DFT results

Q: What does MACE-MPA-0 (machine-learned potential) give for Mn2Pt3Ni2 in Cm?
A: The average volume per atom is 14.1 Å3/atom.

Task: estimate the GGA-PBEsol result for Pd11Zr9 in I4/m.
Answer: D(E) averaged from about 0.4 eV below to about 0.4 eV above E_F 0.864 states/eV per atom

Q: What does Stillinger-Weber (force field) give for HgSSeZn in R3m ((0001) plane strained biaxially by +3%, remaining dimensions unchanged)?
A: The frequency of the lowest Γ-point optical mode (negative values denote imaginary frequencies) is 74.59 cm^-1.

Task: estimate the r²SCAN-L result for BPd in I41/amd (in the CoB lattice).
Answer: D(E) averaged from about 0.2 eV below to about 0.2 eV above E_F 0.404 states/eV per atom

Q: What does LDA give for Cd2Pb3SnTe6 in P-3m1 (P-3m1 site ordering, fraction of unlike pairs = 17%) (remark: doubtful: it includes the strain energy of another functional's geometry)?
A: The energy relative to the P3m1 ordering is 0.291 meV/atom.

Task: estimate the GGA-PBEsol result for Al2As3Ga2N in P-4m2 (+1.5% equibiaxial strain in (001)).
Answer: median ħω of optical transitions 4.099 eV, strain energy 3.382 meV/atom and mean in-plane normal stress in the tension-positive convention 1.845 GPa

Task: estimate the HSE03 result for ordered Cd0.25Mg0.75Se in Pmm2.
Answer: strong-absorption onset (α = 10 μm⁻¹) 3.803 eV, power reflection coefficient at 589 nm 15.65 %, RI at 589 nm 2.309, extinction coefficient at 589 nm 0.000, RI at 193 nm 2.211 and extinction coefficient at 193 nm 1.832

Q: What does SevenNet-0 (machine-learned potential) give for Na6O7Si2 in P2/c?
A: The frequency of the lowest Γ-point optical mode (negative values denote imaginary frequencies) is 50.99 cm^-1.

Task: estimate the LDA result for Pb3SeTe5Zn3 in P3m1.
Answer: E_f -0.18 eV/atom

Task: estimate the r²SCAN+D3(BJ) result for At3Bi in R-3.
Answer: compression modulus 12 GPa

Q: What does r²SCAN give for Co5Ni in Cmmm ([100] axis strained uniaxially by -0.8%)?
A: The magnetic moment per atom is 1.67 μB/atom.

Task: estimate the r²SCAN result for In2LuNi in Cmcm ((001) plane strained biaxially by +2.4%, remaining dimensions unchanged) (remark: doubtful).
Answer: strain energy 12.91 meV/atom

Q: What does r²SCAN+SOC give for In3Te in Imm2?
A: The average volume per atom is 29.7 Å3/atom.

Task: estimate the r²SCAN result for FeGa2 in P4/mmm (remark: not the ground state; doubtful).
Answer: E_f -0.03 eV/atom

Task: estimate the r²SCAN result for AlMnNbPt in F-43m.
Answer: magnetic moment per atom 0.67 μB/atom

Q: What does HSE06 give for F5GaZn in Immm ([100] axis strained uniaxially by -1.5%)?
A: The calculated E_g (direct) is 6.735 eV and the uniaxial stress (tension positive) is -3.218 GPa.